First-principles data

Q: What does DFT (PBEsol) give for Ir₅Rh₄ intermetallic in I4/mmm, tetragonal (remark: without LO-TO splitting)?
A: The top optical phonon is 225 cm-1.

Task: estimate the PET-OMAD-S (machine-learned potential) result for NbGa in I41/amd (remark: without LO-TO splitting).
Answer: top optical phonon 299 cm-1

Q: What does PET-OMat-S (machine-learned potential) give for AgCu₃ intermetallic in Imma, orthorhombic (remark: without LO-TO splitting)?
A: The top optical phonon is 221 cm-1.

Task: estimate the MACE-MPA-0+D3(BJ) (machine-learned potential) result for InSiTe₃ in C2/m, monoclinic (remark: without LO-TO splitting).
Answer: top optical phonon 488 cm-1

Q: What does SevenNet-l3i5 (machine-learned potential) give for Sc₅CoGa₄ intermetallic in P4/mmm, tetragonal (remark: without LO-TO splitting)?
A: The top optical phonon is 242 cm-1.

Task: estimate the MACE-MPA-0+D3(BJ) (machine-learned potential) result for GaAlSeS in P3̄m1, trigonal (remark: without LO-TO splitting).
Answer: top optical phonon 406 cm-1

Q: What does DFT (PBEsol) give for Y3RuNi2 in P4/mmm (remark: without LO-TO splitting)?
A: The top optical phonon is 208 cm-1.

Q: What does DFT (PBEsol) give for MoCo2 in Cmcm (remark: without LO-TO splitting)?
A: The top optical phonon is 294 cm-1.

Q: What does DFT (PBEsol) give for Mg4Sc5Al in P4/mmm (remark: without LO-TO splitting)?
A: The top optical phonon is 273 cm-1.

Q: What does rVV10 give for ZrTi2Sn2Se10 in C2/m (remark: without LO-TO splitting)?
A: The top optical phonon is 252 cm-1.

Task: estimate the PET-MAD-S 1.6+D3(BJ) (machine-learned potential) result for In₂Po₅ in C2/m, monoclinic (remark: without LO-TO splitting).
Answer: top optical phonon 170 cm-1

Q: What does PET-OMat-S+D3(BJ) (machine-learned potential) give for In3GaTeSe3 in Pm (remark: without LO-TO splitting)?
A: The top optical phonon is 247 cm-1.